Computed values

crystal  space group  case  method  remark  result
ordered GaTe$_{0.5}$S$_{0.5}$  P$\bar{3}$m1, no. 164  P$\bar{3}$m1 ordered phase, 0% dissimilar pairs  MACE-MPA-0+D3(BJ) (machine-learned potential)  -  volume 25.0 Å³/atom
Al$_{2}$Ga$_{2}$Sc$_{3}$N$_{7}$  R3m, no. 160  uniaxially strained by +1.2% along [11$\bar{2}$0]  r²SCAN+D3(BJ)-ATM  -  volume 9.9 Å³/atom
Ca$_{2}$Ta$_{2}$O$_{7}$ (calcium pyrotantalate)  Fd$\bar{3}$m, no. 227  uniaxially strained by +0.8% along [111]  HSE06  -  calculated smallest direct gap 3.759 eV; hole mass (harmonic mean over directions) 1.665 m_e; energy relative to the unstrained cell 0.659 meV/atom; uniaxial stress, positive in tension 2.305 GPa
Cd$_{4}$SnS$_{3}$Se$_{2}$  C2/m, no. 12  -  r2SCAN  doubtful: the gap is so narrow that the bands may be crossed or inverted  calculated band gap 0.09 eV
Co$_{3}$Fe$_{2}$Mn$_{5}$  P4/mmm, no. 123  +2% isotropic strain within the (100) plane  PBEsol  -  net magnetic moment 1.79 μB/atom
PF3  Ama2  +1.5% biaxial strain in the (100) plane  HSE06+D3  -  calculated band gap 7.31 eV
NiB$_{2}$O$_{4}$ (nickel metaborate)  C2/c, no. 15  90° spiral spin structure  HSE06  -  net magnetic moment 0.00 μB/atom
SnC  P63mc  +1.6% uniaxial strain along [11-20]  LDA  -  calculated smallest direct gap 0.883 eV